Simulation summary

We ran optB88-vdW//r2SCAN+rVV10 on the reaction O-[C4H12NSi]* + MoCl5 → O-MoCl4* + [C4H12NSi]Cl at a full inhibitor layer of bis(dimethylamino)dimethylsilane (bound by SiMe2(NMe2)2 + H* → SiC4H12N* + C2H7N; 2.0 per nm²), less one molecule per cell, on amorphous MoO3 with 4.1 × 10¹⁴ OH/cm² (model of Mo native oxide) (supercell area of 1.46 nm²) (remark: not checked against measurements; an unconfirmed saddle; one patch of a glass that a learned potential made) and found that its transition-state energy relative to the separated reactants is 0.14 eV and its surface reaction barrier starting from the adsorbed state is 1.66 eV.
We ran optB88-vdW//r2SCAN+rVV10 on the reaction Hf(NMe2)4 → C8H23HfN4* + H* (by C-H scission; Hf(NMe2)4 = tetrakis(dimethylamido)hafnium) at a full inhibitor layer of pinacolborane (bound by HBpin → BC6H12O2* + ½ H2; 2.7 per nm²) on pristine W(110) (supercell area of 1.48 nm²) (remark: not checked against measurements) and found that its transition-state energy relative to the separated reactants is 1.35 eV, its surface reaction barrier starting from the adsorbed state is 2.32 eV and its shift of the transition-state energy by the inhibitor, inhibited less uninhibited surface, each at its best site is 4.27 eV.
We ran r2SCAN+rVV10 on the reaction [C2H3O2]* + Ru(EtCp)(NC4H4) → EtCp* + [C2H3O2]Ru(NC4H4)* (Ru(EtCp)(NC4H4) = (ethylcyclopentadienyl)(pyrrolyl)ruthenium) at a full inhibitor layer of acetic acid (bound by AcOH → C2H3O2* + ½ H2; 5.6 per nm²) on clean TiN(100) (supercell area of 1.78 nm²) (remark: not checked against measurements; from a constrained structure, not a true saddle) and found that its transition-state energy relative to the separated reactants is 4.58 eV.
When the reaction HfCp(NMe2)3 → Hf(NMe2)3* + C5H5* (HfCp(NMe2)3 = (cyclopentadienyl)tris(dimethylamido)hafnium) on pristine Ir(111) (supercell area of 1.02 nm²) is calculated with RPBE//r2SCAN+rVV10 (remark: r2SCAN+rVV10 missed its lab check on barriers; crowded by its periodic images), the transition-state energy relative to the separated reactants is 1.73 eV.
We ran r2SCAN+rVV10 on the reaction Hf(NMe2)4 → Hf(NMe2)3* + NMe2* (Hf(NMe2)4 = tetrakis(dimethylamido)hafnium) at a full inhibitor layer of (dimethylamino)trimethylsilane (bound by SiMe3(NMe2) → SiC5H14N* + ½ H2; 2.2 per nm²) on pristine Ru(10-10) (supercell area of 0.92 nm²) (remark: not checked against measurements; an unconfirmed saddle; r2SCAN+rVV10's magnetism here may be an artefact; the inhibitors move aside, over an unknown barrier) and found that its transition-state energy relative to the separated reactants is 1.12 eV and its shift of the transition-state energy by the inhibitor, inhibited less uninhibited surface, each at its best site is 5.13 eV.
We ran HSE06-D3(BJ)//r2SCAN+rVV10 on the reaction Ru(tmm)(CO)3 → Ru(tmm)(CO)2* + CO (Ru(tmm)(CO)3 = tricarbonyl(trimethylenemethane)ruthenium) at a full inhibitor layer of 1,3-diisopropylimidazol-2-ylidene (bound by IiPr + H* → C9H17N2*; 0.7 per nm²) on a-SiO2 with an OH site density of 4.1 sites/nm² (supercell area of 1.45 nm²) (remark: not checked against measurements; an unconfirmed saddle; one patch of a glass that a learned potential made; the slab has a lower form) and found that its transition-state energy relative to the separated reactants is 1.13 eV, its surface reaction barrier starting from the adsorbed state is 1.83 eV and its shift of the transition-state energy by the inhibitor, inhibited less uninhibited surface, each at its best site is 0.19 eV.
We ran r2SCAN+rVV10 on the reaction Ru(dmpd)2 → Ru(dmpd)* + dmpd* (Ru(dmpd)2 = bis(2,4-dimethylpentadienyl)ruthenium) at a full inhibitor layer of aniline (bound by aniline → C6H6N* + ½ H2; 5.4 per nm²) on pristine Cu(111) (supercell area of 1.48 nm²) (remark: not checked against measurements; a surface atom is drawn up, over an unknown barrier; from a constrained structure, not a true saddle) and found that its transition-state energy relative to the separated reactants is 3.04 eV, its surface reaction barrier starting from the adsorbed state is 3.56 eV and its shift of the transition-state energy by the inhibitor, inhibited less uninhibited surface, each at its best site is 2.75 eV.
We ran optB88-vdW//r2SCAN+rVV10 on the reaction Hf(NMe2)4 → HfC8H24N4(H)* (in which the surface's O-H bond parts, with what it took from the surface in brackets; Hf(NMe2)4 = tetrakis(dimethylamido)hafnium) at a full inhibitor layer of octylphosphonic acid (bound by OctPO3H2 + OH* → PC8H17O3* + H* + H2O; 5.0 per nm²) on amorphous HfO2 with 6.7 OH per nm² (1.19 nm² cell) (remark: not checked against measurements; from a constrained structure, not a true saddle; one patch of a glass that a learned potential made; the reference layer relaxed to a lower form) and found that its transition-state energy relative to the separated reactants is 9.82 eV and its surface reaction barrier starting from the adsorbed state is 10.65 eV.
We ran HSE06-D3(BJ)//r2SCAN+rVV10 on the reaction O-H* + MoO2(acac)2 → O-MoO2(acac)* + Hacac (MoO2(acac)2 = bis(acetylacetonato)dioxomolybdenum) at a full inhibitor layer of bis(dimethylamino)dimethylsilane (bound by SiMe2(NMe2)2 + H* → SiC4H12N* + C2H7N; 1.8 per nm²) on a-Al2O3 with an OH site density of 7.2 sites/nm² (supercell area of 1.11 nm²) (remark: not checked against measurements; a higher saddle may lie on the way; an unconfirmed saddle; one patch of a glass that a learned potential made; the slab has a lower form) and found that its transition-state energy relative to the separated reactants is -0.02 eV.
We ran r2SCAN+rVV10 on the reaction Si-H* + MoCl5 → Si-Cl* + MoHCl4 on Si(100)-(2×1), with one NH2 and one H on each dimer, and every NH2 on the same side of the row (1.18 nm² cell) (remark: this method missed its lab check on barriers) and found that its transition-state energy relative to the separated reactants is -0.61 eV.
We ran optB88-vdW//r2SCAN+rVV10 on the reaction Ru(tmm)(CO)3 → Ru(tmm)(CO)2* + CO* (Ru(tmm)(CO)3 = tricarbonyl(trimethylenemethane)ruthenium) at a full inhibitor layer of 3-hexyne (bound by hexyne → C6H9* + ½ H2; 3.0 per nm²), less one molecule per cell, on bare Pt(111) (1.67 nm² cell) (remark: not checked against measurements; the top may be a constrained point on the way into the layer) and found that its transition-state energy relative to the separated reactants is -0.29 eV and its shift of the transition-state energy by the inhibitor, inhibited less uninhibited surface, each at its best site is 2.74 eV.
We ran r2SCAN+rVV10 on the reaction MoCl5 → MoCl4* + Cl* at a full inhibitor layer of aniline (bound by aniline → C6H6N* + ½ H2; 3.0 per nm²), less one molecule per cell, on bare Rh(111) (0.99 nm² cell) (remark: not checked against measurements; other bonds change too; r2SCAN+rVV10's magnetism here may be an artefact; the inhibitors move aside, over an unknown barrier) and found that its transition-state energy relative to the separated reactants is -3.18 eV, its shift of the transition-state energy by the inhibitor, inhibited less uninhibited surface, each at its best site is 1.75 eV and its ΔE_rxn (separated reactants → adsorbed products) is -3.48 eV.